| Crystal | Space group | Case | Theory | Remark | Result |
|---|---|---|---|---|---|
| α-Al2O3 | - | substitutional Hf impurity at the Al site complexed with a substitutional Hf impurity at the Al site, lowest formation energy configuration for each q | hybrid DFT (HSE06) | the spin is unsure; the supercell may bias an open shell's anisotropy; not checked against measurements | slope of the formation energy with tensile biaxial strain in the (001) plane (charge 0) -536 meV/%; slope of the formation energy with tensile strain under uniaxial stress along [100] (charge 0, minimum over orientations) -228 meV/%; slope of the formation energy with tensile strain under uniaxial stress along [100] (charge 0, maximum over orientations) -163 meV/% |
| rutile SnO2 | P42/mnm | substitutional Ga impurity at the Sn site complexed with a substitutional Nb impurity at the Sn site, lowest formation energy configuration for each q | DD-r2SCAN | the supercell may bias an open shell's anisotropy; not checked against measurements | slope of the formation energy with tensile biaxial strain in the (001) plane (charge +1, Fermi level at the valence band top) 58 meV/%; slope of the formation energy with tensile strain under uniaxial stress along [100] (charge +1, Fermi level at the valence band top) 11 meV/% |
| HfSiO4 | I41/amd | substitutional Al impurity at the Si site complexed with a substitutional F impurity at the O site, lowest formation energy configuration for each q | DD-r2SCAN | the supercell may bias an open shell's anisotropy; not checked against measurements | slope of the formation energy with tensile biaxial strain in the (001) plane (charge +1, Fermi level at the valence band top) -54 meV/%; slope of the formation energy with tensile strain under uniaxial stress along [100] (charge +1, Fermi level at the valence band top, minimum over orientations) -34 meV/%; slope of the formation energy with tensile strain under uniaxial stress along [100] (charge +1, Fermi level at the valence band top, maximum over orientations) -17 meV/% |
| beta-Ga2O3 | - | substitutional Fe impurity at the Ga site complexed with a substitutional Mg impurity at the Ga site, lowest formation energy configuration for each q | hybrid DFT (HSE06) | the supercell may bias an open shell's anisotropy; not checked against measurements | slope of the formation energy with tensile biaxial strain in the (001) plane (charge +1, Fermi level at the valence band top) 16 meV/%; slope of the formation energy with tensile strain under uniaxial stress along [100] (charge +1, Fermi level at the valence band top) 12 meV/% |
| bixbyite In2O3 | Ia-3 | Mo on In's site next to interstitial F, in its lowest form at each charge | hybrid DFT (HSE06) | the supercell may bias an open shell's anisotropy; not checked against measurements | slope of the formation energy with tensile biaxial strain in the (001) plane (charge +1, Fermi level at the valence band top, minimum over orientations) -36 meV/%; slope of the formation energy with tensile biaxial strain in the (001) plane (charge +1, Fermi level at the valence band top, maximum over orientations) 3 meV/%; slope of the formation energy with tensile strain under uniaxial stress along [110] (charge +1, Fermi level at the valence band top, minimum over orientations) -45 meV/%; slope of the formation energy with tensile strain under uniaxial stress along [110] (charge +1, Fermi level at the valence band top, maximum over orientations) 21 meV/% |
| alpha-quartz GeO2 | P3121 | substitutional Al impurity at the Ge site complexed with an interstitial H atom, lowest formation energy configuration for each q | DD-r2SCAN | the supercell may bias an open shell's anisotropy; not checked against measurements | slope of the formation energy with tensile biaxial strain in the (001) plane (charge +1, Fermi level at the valence band top) -2 meV/%; slope of the formation energy with tensile strain under uniaxial stress along [100] (charge +1, Fermi level at the valence band top, minimum over orientations) -22 meV/%; slope of the formation energy with tensile strain under uniaxial stress along [100] (charge +1, Fermi level at the valence band top, maximum over orientations) 10 meV/% |
| HfZrO4 | Pc | Sc on Hf's site next to W on Hf's site, an ordered alloy, in its lowest form at each charge | DD-r2SCAN | the supercell may bias an open shell's anisotropy; not checked against measurements | slope of the formation energy with tensile biaxial strain in the (001) plane (charge 0) 80 meV/%; slope of the formation energy with tensile strain under uniaxial stress along [100] (charge 0) 24 meV/% |
| rhombohedral LaAlO3 | - | substitutional Si impurity at the Al site complexed with a La vacancy, lowest formation energy configuration for each q | DD-r2SCAN | rough, as the host's stress is far from linear; the supercell may bias an open shell's anisotropy; not checked against measurements | slope of the formation energy with tensile biaxial strain in the (001) plane (charge -1, Fermi level at the valence band top) 157 meV/%; slope of the formation energy with tensile strain under uniaxial stress along [100] (charge -1, Fermi level at the valence band top, minimum over orientations) -13 meV/%; slope of the formation energy with tensile strain under uniaxial stress along [100] (charge -1, Fermi level at the valence band top, maximum over orientations) 66 meV/% |
| MgO | - | substitutional Sc impurity at the Mg site complexed with a substitutional Ti impurity at the Mg site, lowest formation energy configuration for each q | hybrid DFT (HSE06) | the supercell may bias an open shell's anisotropy; not checked against measurements | slope of the formation energy with tensile biaxial strain in the (001) plane (charge +1, Fermi level at the valence band top, minimum over orientations) -104 meV/%; slope of the formation energy with tensile biaxial strain in the (001) plane (charge +1, Fermi level at the valence band top, maximum over orientations) -100 meV/%; slope of the formation energy with tensile strain under uniaxial stress along [110] (charge +1, Fermi level at the valence band top, minimum over orientations) -68 meV/%; slope of the formation energy with tensile strain under uniaxial stress along [110] (charge +1, Fermi level at the valence band top, maximum over orientations) -28 meV/% |
| baddeleyite-type HfO2 | - | substitutional Nb impurity at the Hf site complexed with the O self-interstitial, lowest formation energy configuration for each q | DD-r2SCAN | the supercell may bias an open shell's anisotropy; not checked against measurements | slope of the formation energy with tensile biaxial strain in the (001) plane (charge -2, Fermi level at the valence band top) 56 meV/%; slope of the formation energy with tensile strain under uniaxial stress along [100] (charge -2, Fermi level at the valence band top) -9 meV/% |
| β-Si3N4 | P63/m | substitutional C impurity at the Si site complexed with a Si vacancy, lowest formation energy configuration for each q | hybrid DFT (HSE06) | the spin is unsure; the supercell may bias an open shell's anisotropy; not checked against measurements | slope of the formation energy with tensile biaxial strain in the (001) plane (charge 0) -90 meV/%; slope of the formation energy with tensile strain under uniaxial stress along [100] (charge 0, minimum over orientations) -179 meV/%; slope of the formation energy with tensile strain under uniaxial stress along [100] (charge 0, maximum over orientations) 137 meV/% |
| α-quartz SiO2 | P3221 | substitutional As impurity at the Si site complexed with a substitutional Ga impurity at the Si site, lowest formation energy configuration for each q | hybrid DFT (HSE06) | the supercell may bias an open shell's anisotropy; not checked against measurements | slope of the formation energy with tensile biaxial strain in the (001) plane (charge +1, Fermi level at the valence band top) 14 meV/%; slope of the formation energy with tensile strain under uniaxial stress along [100] (charge +1, Fermi level at the valence band top, minimum over orientations) -5 meV/%; slope of the formation energy with tensile strain under uniaxial stress along [100] (charge +1, Fermi level at the valence band top, maximum over orientations) 25 meV/% |